TiNbVW (space group F-43m) (at 1.5 GPa) was studied in DFT (LDA), where its density of states within about 0.2 eV of the Fermi energy equals 1.550 states/eV per atom and its mean Fermi speed equals 4.087 10⁵ m/s. Ca2YCu3 (space group P4/mmm) was studied in DFT (r2SCAN), where its density of states within about 0.2 eV of the Fermi energy equals 0.665 states/eV per atom, its ħω_p (directional average) equals 4.822 eV, its ħω_p,ab equals 5.318 eV, its bare c-axis plasma frequency ω_p,c equals 3.630 eV, its bulk resistivity × MFP, directional mean equals 12.15 10⁻¹⁶ Ω m² and its basal-plane ρλ equals 10.51 10⁻¹⁶ Ω m². MoRu (space group Pm-3m) was studied in DFT (LDA) (remark: doubtful), where its density of states within about 0.2 eV of the Fermi energy equals 2.150 states/eV per atom and its maximum local spin moment equals 0.000 μB. MgCdCu2 (space group I4/mmm) (keeping the MgAgCu2 lattice) was studied in DFT (LDA), where its density of states within about 0.2 eV of the Fermi energy equals 0.286 states/eV per atom and its mean Fermi speed equals 10.72 10⁵ m/s. Within HSE12, InCu2Sn4 (space group R-3m) is found to have a density of states within about 0.2 eV of the Fermi energy of 0.317 states/eV per atom. Within DFT (r2SCAN), Ag3AuInSn (space group P3m1) is found to have a density of states within about 0.2 eV of the Fermi energy of 0.331 states/eV per atom, a ħω_p (directional average) of 7.024 eV, a ħω_p,ab of 7.274 eV, a bare c-axis plasma frequency ω_p,c of 6.494 eV, a bulk resistivity × MFP, directional mean of 11.30 10⁻¹⁶ Ω m² and a basal-plane ρλ of 10.71 10⁻¹⁶ Ω m². Within SCAN, Rh2ZnMg (space group P4/mmm) is found to have a density of states within about 0.2 eV of the Fermi energy of 0.630 states/eV per atom and a mean Fermi speed of 5.196 10⁵ m/s. Within vdW-DF2, Ni2GaSi (space group P6_3/mmc) is found to have a density of states within about 0.2 eV of the Fermi energy of 0.354 states/eV per atom. Within DFT (r2SCAN), Ba2Ir (space group P6_3mc) is found to have a density of states within about 0.2 eV of the Fermi energy of 0.663 states/eV per atom, a ħω_p (directional average) of 2.575 eV, a ħω_p,ab of 2.465 eV, a bare c-axis plasma frequency ω_p,c of 2.782 eV, a bulk resistivity × MFP, directional mean of 29.63 10⁻¹⁶ Ω m² and a basal-plane ρλ of 33.05 10⁻¹⁶ Ω m². Within DFT (PBEsol), Cr3Co (space group Pmmm) (remark: doubtful) is found to have a density of states within about 0.2 eV of the Fermi energy of 1.129 states/eV per atom. B19 MoIr (space group Pmma) (-1% biaxial strain in the (001) plane) was studied in DFT (PBEsol), where its density of states within about 0.2 eV of the Fermi energy equals 0.677 states/eV per atom, its mean Fermi speed equals 5.677 10⁵ m/s, its strain energy equals 6.707 meV atom⁻¹ and its mean in-plane stress (negative in compression) equals -7.618 GPa. Ta2Ru (space group I4/mcm) was studied in MS-PBEl, where its density of states within about 0.2 eV of the Fermi energy equals 0.928 states/eV per atom.